Simulation summary

| Formula | Case | Functional | Remark | Isotropic ²⁷Al hyperfine coupling a [MHz] | Axial ²⁷Al hyperfine coupling b (A∥ = a + 2b) [MHz] |
|---|---|---|---|---|---|
| aluminum nitride (AlN) | point defect K<sub>Al</sub>, charge -1, spin 1/2, about Cs symmetry, nucleus: Al with 4 N at 1.87 to 1.90 Å, 4.48 Å from the atom with the most spin, mean of 2 alike | PBEsol on HSE06 geometries | the isotropic part lacks core polarization | 1.60 | 1.69 |